{"compound": "reaction CuI* + Al* → AlI* + Cu* on Cu(111)", "method": "rev-vdW-DF2", "remark": "this method puts whole depositions too far uphill", "reaction energy (each species adsorbed separately) [eV]": -0.18}
{"compound": "vacancy-compensated Ca-doped Pca2₁ Hf0.5Zr0.5O2, Ca on 6.25% of cation sites and vacancies on 3.12% of O sites", "system": "zero stress, single Hf15Zr15Ca2O62 SQS, homogeneous polarization switching via the tetragonal phase", "method": "HSE06 on r²SCAN+rVV10 geometries", "remark": "not checked against measurements; the tetragonal structure is distorted", "switching barrier [meV per formula unit]": 45.0}
{"compound": "HfZrO4", "space_group": "P21", "system": "interstitial Zn, an ordered alloy", "method": "r²SCAN with HSE06 band edges", "remark": "a lower state may be missing; such peaks were too low in GaN", "emission peak if radiative (hole capture at charge 0) [eV]": 2.78}
{"compound": "the reaction SiHCH3* → CH3* + SiH* on Si-terminated NbSi2(10-12)", "method": "harmonic transition-state theory on r²SCAN+rVV10//rev-vdW-DF2", "remark": "the same calculation in rev-vdW-DF2 missed its lab check on barriers", "log10 of the forward rate constant in s⁻¹ (200 °C)": 0.5, "log10 of the forward rate constant in s⁻¹ (300 °C)": 2.7, "log10 of the forward rate constant in s⁻¹ (400 °C)": 4.2, "log10 of the backward rate constant in s⁻¹ (300 °C, per site at unit coverages)": 1.3}